According to r²SCAN+rVV10, adsorbed CH2 on a bare monoclinic HfO2 (-111) surface (molecularly adsorbed at 0.76 per nm²) (remark: a bond of the surface opens) has a net Bader charge of the adsorbate of -0.04 e, a vacuum energy level shift on adsorption of -0.01 eV and an absolute net spin population of the adsorbate from Hirshfeld analysis of 0.00 Bohr magnetons. At the rev-vdW-DF2 level, MoO2Cl2 adsorbed on Mo(110) precovered with 7.1 NH per nm² (1.12 nm² cell) (remark: the layer rearranges into a higher form than its reference, and a lower one may exist; an adsorbed state may be short-lived; it may split as it lands; the layer has a lower arrangement that the search missed; the search may have missed a lower arrangement of the layer) shows a net Bader charge of the adsorbate of -2.34 e, a change in work function due to adsorption of 0.83 eV and a maximum harmonic vibrational wavenumber of the adsorbate of 488 cm⁻¹. According to r²SCAN+rVV10, EtSH adsorbed on bare cubic TaN(100), distorted (coverage 0.65 per nm², intact) (remark: the thin slab distorts; the surface is metastable, as it has a lower form) has a net Bader charge of the adsorbate of 0.01 e and an adsorbate-induced work function change of -0.45 eV. According to rev-vdW-DF2, atomic F adsorbed on Ru(0001) precovered with 9.8 O per nm² (1.02 nm² cell) has a net Bader charge of the adsorbate of -0.56 e, a change in work function due to adsorption of 0.32 eV and a maximum harmonic vibrational wavenumber of the adsorbate of 515 cm⁻¹. At the rev-vdW-DF2 level, SiBrI adsorbed on Si-terminated tetragonal MoSi2(112) shows a net Bader charge of the adsorbate of -0.14 e, a change in work function due to adsorption of one adsorbate per 1.24 nm² of 0.28 eV and a maximum harmonic vibrational wavenumber of the adsorbate of 423 cm⁻¹. At the rev-vdW-DF2 level, the AlH3F/W(110) adsorption system shows a net Bader charge of the adsorbate of -0.45 e, a change in work function due to adsorption of one adsorbate per 1.14 nm² of 0.52 eV and a maximum harmonic vibrational wavenumber of the adsorbate of 1617 cm⁻¹. According to r²SCAN+rVV10, HCl adsorbed on fluorinated α-Al2O3(1-102), with 8.2 terminal F and 8.2 bridging F per nm² (coverage 0.82 per nm², intact) (remark: the surface is metastable, as it has a lower form) has a net Bader charge of the adsorbate of 0.02 e and a vacuum energy level shift on adsorption of -0.07 eV. At the rev-vdW-DF2 level, the Ir(CO)2/Ir(111) adsorption system shows a net Bader charge of the adsorbate of 0.11 e, a change in work function due to adsorption of one adsorbate per 1.03 nm² of 0.03 eV and a maximum harmonic vibrational wavenumber of the adsorbate of 2027 cm⁻¹. At the rev-vdW-DF2 level, Co(C2H4)Cl adsorbed on Co(0001) shows a net Bader charge of the adsorbate of -0.64 e, a change in work function due to adsorption of one adsorbate per 0.85 nm² of -0.58 eV and a maximum harmonic vibrational wavenumber of the adsorbate of 2945 cm⁻¹. At the r²SCAN+rVV10 level, SOCl2 adsorbed on Si(100)-(2×1) with one OH and one H per dimer, all OH on the same side of the row (molecularly adsorbed at 0.85 per nm²) (remark: at best metastable, as a reacted form is lower in r2SCAN+rVV10) shows a net Bader charge of the adsorbate of -0.05 e and a vacuum energy level shift on adsorption of 0.13 eV. At the rev-vdW-DF2 level, cyclo[CH2CH2CHCHCH] adsorbed on Si/Ti-terminated C54-TiSi2(131) (axes a < b < c) shows a net Bader charge of the adsorbate of -0.69 e, a change in work function due to adsorption of one adsorbate per 1.11 nm² of -0.60 eV and a maximum harmonic vibrational wavenumber of the adsorbate of 3122 cm⁻¹. According to r²SCAN+rVV10, NH3 on hydroxylated α-cristobalite SiO2(101) with 4.9 Q3 silanols per nm² (molecularly adsorbed at 0.61 per nm²) has a net Bader charge of the adsorbate of 0.09 e and a vacuum energy level shift on adsorption of -0.35 eV. At the r²SCAN+rVV10 level, trimethyl(pyrrolidino)silane adsorbed on bare RuO2(110) (molecularly adsorbed at 0.85 per nm²) (remark: the slab's magnetism is unchecked; the slab's magnetism is probably much exaggerated; at best metastable, as a reacted form is lower in r2SCAN+rVV10) shows a net Bader charge of the adsorbate of 0.29 e, an adsorbate-induced work function change of -1.26 eV and an absolute net spin population of the adsorbate from Hirshfeld analysis of 0.00 Bohr magnetons. At the rev-vdW-DF2 level, Ni(CH3N(CH2)CH2CH2N(CH3)CH3) on the Al/Ni-terminated NiAl(110) surface shows a net Bader charge of the adsorbate of -0.70 e, a change in work function due to adsorption of one adsorbate per 0.94 nm² of -1.77 eV and a maximum harmonic vibrational wavenumber of the adsorbate of 3031 cm⁻¹. According to r²SCAN+rVV10, atomic Cl adsorbed on bare TiN(100) (coverage 0.86 per nm²) has a net Bader charge of the adsorbate of -0.71 e, an adsorbate-induced work function change of 0.93 eV and an absolute net spin population of the adsorbate from Hirshfeld analysis of 0.00 Bohr magnetons. At the rev-vdW-DF2 level, NH-precovered Rh(111) (4.0 NH per nm²) with adsorbed NH2 (surface cell area 1.01 nm²) shows a net Bader charge of the adsorbate of -0.25 e, a change in work function due to adsorption of -0.35 eV and a maximum harmonic vibrational wavenumber of the adsorbate of 3433 cm⁻¹.